DFT results

t-Te by r2SCAN+rVV10 (remark: doubtful: the gap is so narrow that the bands may be inverted) -> CBM effective mass 0.06 m_e [measured: electron mass = 0.08 m_e (density-of-states)]